DFT results

Calculations on an O atom (neighbours Ga at 1.81 Å (which has 5 O), Ga at 1.89 Å (5 O), Ga at 1.95 Å (5 O)) in a-In–Ga–Zn–O with cation ratio In:Ga:Zn = 1:4:1 (quenched structure 8, no defects, broadening of 1 eV, energy axis shifted so the ZnO peak matches experiment) with LAK with a full core hole on r2SCAN geometries (remark: not checked against measurements; a learned potential made the glass) yield a peak cross-section of the O K-edge absorption (1st of 3 peaks) of 0.81 Mb, a peak cross-section of the O K-edge absorption (2nd of 3 peaks) of 0.96 Mb and a peak cross-section of the O K-edge absorption (3rd of 3 peaks) of 0.76 Mb. With HSE06 on r2SCAN geometries, we obtain for an O atom (bonded to 2 In and 2 Ga; 3.25 Å from the defect) at interstitial H (charge +1; as a hydroxyl; nearest metals Ga at 2.3 Å, Zn at 2.5 Å, Ga at 2.7 Å, In at 2.7 Å and Ga at 3.0 Å) in a-In–Ga–Zn–O with cation ratio In:Ga:Zn = 3:2:1 (remark: such values missed their lab check; a learned potential made the glass) a quadrupole coupling C_Q of ¹⁷O of 2.86 MHz. With RPBE ΔSCF on r2SCAN+rVV10 geometries, we obtain for a surface N atom (bonded to 5 Ti, and to Si of the adsorbate; 0.3 Å above the adsorbate-free surface's top heavy atom) beside the adsorbed product of the step SiMe3(NHSiMe3) → SiMe3* + NHSiMe3* on bare TiN(100) (coverage 0.86 per nm²) (remark: its lab check passed, but had no case like this; the program warned about the relaxation's electronic state; the product may have lower forms) a core-level N 1s binding energy (from the Fermi level, calibrated to one measured line) of 397.56 eV and a core-level N 1s binding-energy shift (relative to the substrate's own line) of 0.34 eV. Calculations on a nearest-neighbor S_P–Be_In pair in InP (charge 0, C3v symmetry, local vibrational mode: the highest of 6, 2-fold degenerate) with DFT-r2SCAN yield a share of the mode's kinetic energy (on the defect's Be) of 0.83, a share of the mode's kinetic energy (on a P 2.25 Å from the defect's Be, the highest in share of 3 such) of 0.05, a share of the mode's kinetic energy (on a P 2.25 Å from the defect's Be, the 2nd highest in share of 3 such) of 0.05 and a share of the mode's kinetic energy (on a P 2.25 Å from the defect's Be, the 3rd highest in share of 3 such) of 0.05.